{"formula": "ZrF4", "sg": "I41/amd, #141", "xc": "DFT (r2SCAN)", "zirconium 4d occupation number per atom": 1.4, "mean energy of the filled zirconium 4d states measured from the valence band edge [eV]": -3.11, "fluorine 2p occupation number per atom": 5.5, "mean energy of the filled fluorine 2p states measured from the valence band edge [eV]": -1.86}
{"formula": "Cs2Cu2TiS4", "sg": "P42/mcm, #132", "xc": "r²SCAN+rVV10", "Ti–S nearest-neighbor distance [Å]": 2.27, "Cu–S nearest-neighbor distance [Å]": 2.35, "Cs–S nearest-neighbor distance [Å]": 3.56}
{"formula": "SmAuSn", "sg": "P63mc, #186", "xc": "DFT (r2SCAN)", "intensity reflection coefficient at 450 nm [%]": 54, "intensity reflection coefficient at 550 nm [%]": 58, "intensity reflection coefficient at 633 nm [%]": 57, "intensity reflection coefficient at 650 nm [%]": 57}
{"formula": "Rb2CuCl4", "sg": "Cmce, #64", "xc": "r²SCAN+rVV10", "stiffness matrix element C11 [GPa]": 50.7, "stiffness matrix element C12 [GPa]": 13.7, "stiffness matrix element C13 [GPa]": 13.7, "stiffness matrix element C22 [GPa]": 35.2, "stiffness matrix element C23 [GPa]": 10.0, "stiffness matrix element C33 [GPa]": 35.2}